Calculated properties

With r²SCAN+rVV10, we obtain for the ligand transfer F* + Si(CH3)3(OCH3) → OCH3* + SiF(CH3)3, which hands OCH3 to a top Si atom (originally bonded to 3 O and 1 F) on α-cristobalite SiO₂(101) slab with a surface concentration of 4.9 F atoms per nm² (1.63 nm² cell) (remark: this method missed its lab check on barriers; a higher saddle may lie on the way) a reaction barrier with respect to the adsorbed reactant of 1.13 eV, an energy of the TS referenced to the separated reactants of 0.67 eV, a barrier for the reverse step, starting from the adsorbed products of 1.28 eV and an overall barrier including desorption (largest rise from any state to a later one) of 1.13 eV.